With LAK on r2SCAN geometries, we obtain for an O atom (bonded to 1 In, 2 Ga and 1 Zn; 3.36 Å from the defect) at an O vacancy (charge +2; the missing O was bonded to 4 Zn; nearest metals Zn at 2.2 Å, Zn at 2.5 Å, Zn at 2.6 Å, Ga at 3.3 Å and Ga at 3.6 Å) in amorphous InGaZnO_x (In/Ga/Zn molar ratio 1/1/2) (remark: such values missed their lab check; a learned potential made the glass) a NQCC C_Q for ¹⁷O of 2.03 MHz. Calculations on I-covered InP(110) at a coverage of 8.2 I atoms/nm², starting from the clean surface (1.47 nm² cell) with r2SCAN+rVV10 (remark: a rebuilt layer, which a real surface needn't reach) yield a mean Bader charge before the modification, lifted surface In bonded to 4 I of the added atoms of 0.87 e and a mean q_Bader(In) after modification, lifted surface In bonded to 4 added I atoms of 1.15 e.